ordered Sc₀.₁₂₅Al₀.₈₇₅N (space group Cm), As_Al center, an ordered alloy, on the 2a site with 4 N neighbours at a mean 1.91 Å / r2SCAN with HSE06 band edges (remark: a further charge may be stable) / highest stable charge q 2 e
Ru(0001)-p(2×2)-O (θ = 1/4, hcp sites), C atom (in C9H9O3Ru; bonded to 2 H and C, and to Ru of the surface) of the adsorbed product of the step Ru(dmbd)(CO)3 → C9H9O3Ru* + H* (Ru(dmbd)(CO)3 dissociates at a C-H bond of one of the diene's methyls; dmbd = 2,3-dimethylbutadiene), coverage 0.99 per nm² / r2SCAN on r2SCAN+rVV10 geometries (remark: the product may have lower forms) / ground-state Bader charge of C -0.15 e / Bader charge of C with the core hole (hole charge included) -1.13 e / Bader electrons gained by the adsorbate upon core-hole creation (overestimates the charge transfer) 0.80
isolated slab with 6 metal-atom layers built from bulk P42/nmc Hf₀.₅Zr₀.₅O₂ in the (001) orientation, indexed on a 3.6 × 3.6 × 5.2 Å cell, Hf and Zr in alternate planes, with 2 H2O taken up on each face per 26 Å² cell / r2SCAN on r2SCAN+rVV10 geometries (remark: the same calculation in r2SCAN+rVV10 missed its lab check; it may have no barrier to the lower form; only metastable) / γ_surf (mean of both faces, relative to the crystal and free H2O at 0 K) -0.2 J/m2 / E_ads per H₂O on the clean slab (negative if exothermic) -1.286 eV
gas-phase dissociative ionization e⁻ + Mo(O)EtCl → Mo(O)Et⁺ (rearranged) + Cl + 2 e⁻ / B2GP-PLYP-D3(BJ)//ωB97X-D3(BJ) (remark: not checked against measurements; a ground state's spin is unsure) / thermochemical threshold at 0 K 11.82 eV
ordered In₀.₁₂₅Al₀.₈₇₅N (space group Cm), Arᵢ center, an ordered alloy, in the growth that favours it most, with chemical potentials relative to the elements of 0 eV for Ar / r2SCAN with HSE06 band edges (remark: a lower state may be missing; not checked against measurements) / formation energy (charge +1, Fermi level at VBM) 7.30 eV / formation energy (charge 0, Fermi level at VBM) 9.53 eV / formation energy (charge -2, Fermi level at VBM) 19.30 eV / defect formation energy at mid-gap 9.53 eV
gaseous MnCl3⁺, rearranged, cation of: manganese trichloride / ωB97M-V//ωB97X-D3(BJ) / multiplicity of the most stable spin state 6
the reaction SiFI* → SiI* + F* on Ni-terminated δ-Ni2Si(100) (axes b < a < c) / harmonic transition-state theory on optB88-vdW//rev-vdW-DF2 (remark: the same calculation in rev-vdW-DF2 missed its lab check on barriers; a bond is so stretched that an adsorbate may be little more than its pieces) / log10(k_rev/s⁻¹) at 300 °C, per site at unit coverages 8.0
[Zn(H₃SiO₄)₂(H₂O)₃](aq), trigonal bipyramidal, singlet, ligand bound by 2 O, protonated at O ×6; ligand, in any protonation state: silicate / ωB97M-V/SMD//B3LYP-D4 with no outer waters / IAO net charge q(Zn) 1.57 e / IAO fragment charge averaged over the H₃SiO₄ ligands -0.86 e / average IAO charge per water ligand 0.05 e / net atomic charge of the most positive H from IAO population analysis 0.438 e
amorphous In-Ga oxide (In:Ga = 2:1), O atom (neighbours In at 2.06 Å (which has 3 O), In at 2.14 Å (6 O), In at 2.18 Å (6 O); 3.71 Å from the defect) at an O vacancy (charge +1; the missing O was bonded to 4 In; nearest metals In at 2.1 Å, In at 2.2 Å, In at 2.3 Å, In at 2.7 Å and Ga at 3.6 Å) / LAK on r2SCAN geometries (remark: a learned potential made the glass; this form is never the stable one in HSE06) / atomic s spin population ρs in the PAW sphere 0.003 electrons / p-orbital spin population in the atom's PAW sphere 0.054 electrons
aqueous cleavage of the Si-O bond of SiF2-O in the ring SiF2O(SiH2O)2 (a cluster model of strained SiO2) by acid hydrolysis with H3O⁺, 3 further explicit waters, etchant at 1 mol/L, associative path / LC-ωPBE-D3(BJ)/SMD//B3LYP-D4 (remark: this method missed its lab check; the change with temperature is unreliable; probably too high, as the hydronium must stay beside the bond) / decadic logarithm of the Eyring–Polanyi rate per bond in s⁻¹ at 80 °C with etchant at 1 mol dm⁻³ 0.2 / decadic logarithm of the Eyring–Polanyi rate per bond in s⁻¹ at 160 °C with etchant at 1 mol dm⁻³ 0.8
the first transition state in the aqueous cleavage of the Si-Si bond of Si(OH)3-SiH3 (a cluster model of silicon) by F⁻ with NH4⁺, 3 further explicit waters, etchant at 1 mol/L, its parts already together, associative path; at this point: Si-F forms / B3LYP-D4/C-PCM / length of the Si–Si bond to the leaving group 2.338 Å / imaginary frequency magnitude 46 cm⁻¹ / Si-F distance (forming bond) 2.640 Å / angle between the forming bond and the leaving-group bond 79 deg
amorphous InGaO_x (In/Ga = 3/1), Ga atom (bonded to 4 O; 3.11 Å from the defect) at interstitial H (charge -1; as H on metal; nearest metals In at 1.8 Å, In at 2.0 Å, Ga at 2.8 Å, In at 3.0 Å and Ga at 3.1 Å) / DFT (r2SCAN) (remark: not checked against measurements; a learned potential made the glass; usually not the lowest form at this charge; without the cell's charged background, about 0.2 eV higher per unit of positive charge; with the core hole its sign may differ) / initial-state chemical shift of the Ga 1s binding energy from its mean in the defect-free film -0.23 eV / initial-state contribution to the Ga 1s binding energy shift, referenced to the same atom with no defect present -0.19 eV
single Cu adatom on the Cu_0.75Ta_0.25 surface alloy on Cu(111) (alloyed in the top layer only) / transition-state theory on r2SCAN+rVV10 (remark: not checked against measurements; the added element's arrangement is assumed; the prefactor is assumed, and may be tenfold off) / single-path rate of place exchange between adatom and surface atom at 25 °C 150000 s⁻¹ / single-path rate of place exchange between adatom and surface atom at 100 °C 4.5e+06 s⁻¹ / single-path rate of place exchange between adatom and surface atom at 250 °C 2.1e+08 s⁻¹ / single-path rate of place exchange between adatom and surface atom at 400 °C 1.8e+09 s⁻¹
gaseous Bi(vinyl)2, name: divinylbismuth / CCSD(T)//ωB97X-D3(BJ) (remark: not checked against measurements) / vertical IP 6.99 eV / adiabatic ionization potential 7.01 eV / vertical EA 1.13 eV / EA (adiabatic) 1.28 eV / vertical detachment energy (VDE) of the anion 1.24 eV
In-Ga-Zn oxide (amorphous, 1:1:4 metal atomic ratio), Ga atom (with a share of the trapped electrons; neighbours O at 1.88, 1.92 and 2.00 Å; nearest metal In at 2.82 Å; 1.39 Å from the defect) at an O vacancy (charge 0; the missing O was bonded to 1 In, 1 Ga and 1 Zn; nearest metals Ga at 1.4 Å, In at 1.8 Å, Zn at 2.5 Å, In at 3.5 Å and In at 3.5 Å) / DFT (r2SCAN) (remark: not checked against measurements; a learned potential made the glass; with the core hole its sign may differ) / initial-state chemical shift of the Ga 1s binding energy from its mean in the defect-free film 0.24 eV / initial-state contribution to the Ga 1s binding energy shift, referenced to the same atom with no defect present 0.16 eV
atomic Cl adsorbed on bare wurtzite ZnO(10-10), coverage 0.75 per nm² / r2SCAN+rVV10 (remark: not checked against measurements; a self-trapped state could be lower; the gap nearly closes, so it's sensitive to the cell and method) / adsorbate binding energy Eb (more negative = stronger binding) -2.15 eV / adsorption energy relative to ½ Cl₂ -0.84 eV